- amorphous phase of In-Ga-Zn-O with 3:2:1 cation stoichiometry, O atom (bonded to 2 In and 1 Ga at 1.84 to 2.13 Å), quenched structure 6, no defects: LAK on r²SCAN geometries (remark: such values missed their lab check; a learned potential made the glass) ¹⁷O quadrupolar coupling constant C_Q 5.45 MHz
- amorphous phase of In-Ga-Zn-O with 1:4:1 cation stoichiometry, O atom (bonded to 1 In and 2 Ga; 3.74 Å from the defect) at an O vacancy holding one H (charge +1; as H on metal; the missing O was bonded to 1 In and 2 Ga; nearest metals Ga at 2.1 Å, In at 2.5 Å, Ga at 2.6 Å, Ga at 3.2 Å and Ga at 3.4 Å): r2SCAN meta-GGA (remark: such values missed their lab check; a learned potential made the glass) ¹⁷O quadrupolar coupling constant C_Q 5.66 MHz, electric-field-gradient (EFG) asymmetry η 0.16
- amorphous GaZnO_x (Ga/Zn = 2/1), O atom (bonded to 2 Ga and 1 Zn; 3.15 Å from the defect) at interstitial H (charge -1; as H on metal; nearest metals Ga at 1.6 Å, Zn at 1.8 Å, Zn at 3.0 Å, Ga at 3.4 Å and Ga at 3.4 Å): HSE06 on r²SCAN geometries (remark: such values missed their lab check; a learned potential made the glass; usually not the lowest form at this charge) ¹⁷O quadrupolar coupling constant C_Q 3.98 MHz
- amorphous Ga-Zn oxide (Ga:Zn = 1:2), O atom (bonded to 1 Ga and 3 Zn at 1.84 to 2.18 Å), defect-free, quenched sample 3: r²SCAN with semicore states (remark: such values missed their lab check; a learned potential made the glass; the sign means little, as η is near 1) ¹⁷O quadrupolar coupling constant C_Q 2.93 MHz
- amorphous InGaO_x (In/Ga = 3/1), O atom (bonded to 2 In and 1 Ga; 2.78 Å from the defect) at an O vacancy (charge 0; the missing O was bonded to 2 In and 1 Ga; nearest metals In at 1.9 Å, In at 2.1 Å, Ga at 2.1 Å, In at 3.4 Å and In at 3.5 Å): HSE06 on r²SCAN geometries (remark: such values missed their lab check; a learned potential made the glass; it may ionize in a larger cell) ¹⁷O quadrupolar coupling constant C_Q 6.11 MHz
- amorphous InZnO_x (In/Zn = 1/1), O atom (bonded to 1 In and 3 Zn; 3.35 Å from the defect) at an O vacancy (charge 0; the missing O was bonded to 1 In and 2 Zn; nearest metals Zn at 1.7 Å, In at 1.8 Å, Zn at 2.3 Å, Zn at 3.4 Å and Zn at 3.5 Å): LAK on r²SCAN geometries (remark: such values missed their lab check; a learned potential made the glass; the structure isn't a minimum in HSE06) ¹⁷O quadrupolar coupling constant C_Q -1.46 MHz
- amorphous InGaO_x (In/Ga = 1/2), O atom (bonded to 3 Ga at 1.83 to 1.93 Å), quenched structure 3, no defects: LAK on r²SCAN geometries (remark: such values missed their lab check; a learned potential made the glass) ¹⁷O quadrupolar coupling constant C_Q 6.03 MHz
- amorphous phase of In-Ga-Zn-O with 4:1:1 cation stoichiometry, O atom (bonded to 2 In and 2 Zn; 3.84 Å from the defect) at an O vacancy with one H 2.5 Å away (charge -1; as H on metal; the missing O was bonded to 4 In; the metals nearest to the vacant site are In at 1.9 Å, In at 2.0 Å, In at 2.0 Å, In at 2.4 Å and In at 3.7 Å): HSE06 on r²SCAN geometries (remark: such values missed their lab check; a learned potential made the glass; the structure isn't a minimum in HSE06; it may ionize in a larger cell; metals trap two of the electrons, and in HSE06 such forms are almost never as stable as charge +1; includes a lasting rearrangement of the glass) ¹⁷O quadrupolar coupling constant C_Q 2.22 MHz
- amorphous InGaZnO4, O atom (bonded to 1 In, 1 Ga and 1 Zn; 2.58 Å from the defect) at an O vacancy holding one H (charge -1; as H on metal; the missing O was bonded to 3 In and 1 Zn; nearest metals In at 2.1 Å, In at 2.1 Å, In at 2.4 Å, Zn at 2.4 Å and Zn at 3.0 Å): r2SCAN meta-GGA (remark: such values missed their lab check; a learned potential made the glass; it may ionize in a larger cell; metals trap two of the electrons, and in HSE06 such forms are almost never as stable as charge +1) ¹⁷O quadrupolar coupling constant C_Q 4.50 MHz, electric-field-gradient (EFG) asymmetry η 0.72
- non-crystalline Ga₂O₃, O atom (bonded to 3 Ga; 3.17 Å from the defect) at an O vacancy (charge 0; the missing O was bonded to 3 Ga; nearest metals Ga at 1.4 Å, Ga at 1.7 Å, Ga at 2.5 Å, Ga at 3.3 Å and Ga at 3.4 Å): HSE06 on r²SCAN geometries (remark: such values missed their lab check; a learned potential made the glass) ¹⁷O quadrupolar coupling constant C_Q 5.76 MHz
- amorphous Ga-Zn oxide (Ga:Zn = 1:1), O atom (bonded to 2 Ga and 2 Zn; 3.65 Å from the defect) at interstitial H (charge -1; as a hydroxyl; nearest metals Zn at 2.4 Å, Ga at 2.5 Å, Ga at 2.6 Å, Zn at 2.7 Å and Ga at 3.0 Å): r2SCAN meta-GGA (remark: such values missed their lab check; a learned potential made the glass; metals trap two of the electrons; includes a lasting rearrangement of the glass) ¹⁷O quadrupolar coupling constant C_Q 2.17 MHz, electric-field-gradient (EFG) asymmetry η 0.66
- amorphous In-Zn oxide (In:Zn = 1:3), O atom (of a hydroxyl; neighbours Zn at 1.99 Å (which has 4 O), In at 2.22 Å (4 O), Zn at 2.42 Å (5 O); H at 0.978 Å; 0.98 Å from the defect) at interstitial H (charge -1; as a hydroxyl; nearest metals Zn at 2.5 Å, In at 2.5 Å, Zn at 2.6 Å, In at 2.7 Å and Zn at 2.7 Å): HSE06 on r²SCAN geometries (remark: such values missed their lab check; a learned potential made the glass; it may ionize in a larger cell; metals trap two of the electrons, and in HSE06 such forms are almost never as stable as charge +1) ¹⁷O quadrupolar coupling constant C_Q -5.02 MHz, electric-field-gradient (EFG) asymmetry η 0.70
- amorphous InZnO_x (In/Zn = 2/1), O atom (bonded to 3 In; to 3 In and 1 Zn without the defect; 2.67 Å from the defect) at an O vacancy holding two H (charge 0; as two H on metals; the missing O was bonded to 4 In; nearest metals In at 2.1 Å, In at 2.3 Å, In at 2.4 Å, In at 2.8 Å and Zn at 3.7 Å): LAK on r²SCAN geometries (remark: such values missed their lab check; a learned potential made the glass) ¹⁷O quadrupolar coupling constant C_Q 4.48 MHz
- amorphous In-Zn oxide (In:Zn = 5:1), O atom (bonded to 3 In; 3.41 Å from the defect) at interstitial H (charge -1; as H on metal; nearest metals In at 1.9 Å, In at 1.9 Å, In at 2.3 Å, In at 3.0 Å and Zn at 3.6 Å): r2SCAN meta-GGA (remark: such values missed their lab check; a learned potential made the glass; usually not the lowest form at this charge) ¹⁷O quadrupolar coupling constant C_Q 3.30 MHz, electric-field-gradient (EFG) asymmetry η 0.70
- amorphous In-Ga-Zn oxide (In:Ga:Zn = 1:2:1), O atom (bonded to 1 In and 2 Ga; 3.14 Å from the defect) at an O vacancy (charge 0; the missing O was bonded to 1 In, 1 Ga and 1 Zn; nearest metals Ga at 1.7 Å, In at 1.8 Å, Zn at 1.9 Å, Ga at 3.7 Å and In at 4.0 Å): r2SCAN meta-GGA (remark: such values missed their lab check; a learned potential made the glass) ¹⁷O quadrupolar coupling constant C_Q 4.83 MHz, electric-field-gradient (EFG) asymmetry η 0.22
- amorphous phase of In-Ga-Zn-O with 2:1:1 cation stoichiometry, O atom (neighbours Ga at 1.87 Å (which has 5 O), In at 2.08 Å (4 O), In at 2.21 Å (5 O); 1.61 Å from the defect) at an O vacancy (charge +2; the missing O was bonded to 2 In, 1 Ga and 1 Zn; nearest metals In at 2.1 Å, Ga at 2.4 Å, In at 2.7 Å, Zn at 2.7 Å and In at 3.5 Å): LAK on r²SCAN geometries (remark: such values missed their lab check; a learned potential made the glass) ¹⁷O quadrupolar coupling constant C_Q 4.50 MHz, electric-field-gradient (EFG) asymmetry η 0.53
- amorphous In-Ga-Zn oxide (In:Ga:Zn = 2:1:3), O atom (bonded to 1 In and 2 Zn; to 1 In and 3 Zn without the defect; 3.09 Å from the defect) at an O vacancy (charge +2; the missing O was bonded to 2 In and 2 Zn; nearest metals In at 2.3 Å, In at 2.6 Å, Zn at 2.7 Å, Zn at 3.0 Å and Zn at 3.1 Å): HSE06 on r²SCAN geometries (remark: such values missed their lab check; a learned potential made the glass) ¹⁷O quadrupolar coupling constant C_Q 5.31 MHz
- amorphous GaZnO_x (Ga/Zn = 5/1), O atom (bonded to 4 Ga; 3.18 Å from the defect) at interstitial H (charge +1; as a hydroxyl; nearest metals Ga at 2.3 Å, Ga at 2.4 Å, Ga at 2.7 Å, Ga at 2.9 Å and Ga at 3.1 Å): r2SCAN meta-GGA (remark: such values missed their lab check; a learned potential made the glass; the sign means little, as η is near 1) ¹⁷O quadrupolar coupling constant C_Q -2.81 MHz, electric-field-gradient (EFG) asymmetry η 0.95
- amorphous phase of In-Ga-Zn-O with 2:3:1 cation stoichiometry, O atom (bonded to 2 In, 1 Ga and 1 Zn at 1.88 to 2.31 Å), quenched structure 8, no defects: LAK on r²SCAN geometries (remark: such values missed their lab check; a learned potential made the glass) ¹⁷O quadrupolar coupling constant C_Q 5.33 MHz
- amorphous InGaO_x (In/Ga = 1/5), O atom (bonded to 3 Ga at 1.88 to 1.92 Å), quenched structure 7, no defects: LAK on r²SCAN geometries (remark: such values missed their lab check; a learned potential made the glass) ¹⁷O quadrupolar coupling constant C_Q 3.19 MHz
- amorphous In-Ga oxide (In:Ga = 2:1), O atom (bonded to 2 In and 2 Ga at 1.89 to 2.27 Å), defect-free, quenched sample 3: r²SCAN with semicore states (remark: such values missed their lab check; a learned potential made the glass; the sign means little, as η is near 1) ¹⁷O quadrupolar coupling constant C_Q 3.15 MHz
- amorphous InZnO_x (In/Zn = 1/2), O atom (bonded to 4 Zn; to 1 In and 4 Zn without the defect; 2.63 Å from the defect) at an O vacancy holding one H (charge -1; as H on metal; the missing O was bonded to 3 Zn; nearest metals Zn at 1.7 Å, Zn at 1.7 Å, Zn at 2.8 Å, Zn at 3.1 Å and In at 3.1 Å): LAK on r²SCAN geometries (remark: such values missed their lab check; a learned potential made the glass; it may ionize in a larger cell; metals trap two of the electrons, and in HSE06 such forms are almost never as stable as charge +1; includes a lasting rearrangement of the glass; the sign means little, as η is near 1) ¹⁷O quadrupolar coupling constant C_Q 2.10 MHz
- amorphous phase of In-Ga-Zn-O with 10:1:1 cation stoichiometry, O atom (bonded to 4 In at 2.05 to 2.28 Å), quenched structure 7, no defects: r²SCAN with semicore states (remark: such values missed their lab check; a learned potential made the glass) ¹⁷O quadrupolar coupling constant C_Q -3.16 MHz
- non-crystalline In₂O₃, O atom (bonded to 4 In at 2.10 to 2.20 Å), quenched structure 6, no defects: r²SCAN with semicore states (remark: such values missed their lab check; a learned potential made the glass) ¹⁷O quadrupolar coupling constant C_Q -1.47 MHz
- amorphous InGaO_x (In/Ga = 1/1), O atom (bonded to 3 Ga; 3.44 Å from the defect) at interstitial H (charge -1; as H on metal; nearest metals In at 1.8 Å, In at 2.2 Å, In at 2.5 Å, Ga at 3.0 Å and Ga at 3.2 Å): LAK on r²SCAN geometries (remark: such values missed their lab check; a learned potential made the glass; usually not the lowest form at this charge) ¹⁷O quadrupolar coupling constant C_Q 5.04 MHz
- amorphous phase of In-Ga-Zn-O with 3:1:1 cation stoichiometry, O atom (bonded to 3 In and 1 Zn at 1.96 to 2.18 Å), quenched structure 6, no defects: r²SCAN with semicore states (remark: such values missed their lab check; a learned potential made the glass) ¹⁷O quadrupolar coupling constant C_Q 1.78 MHz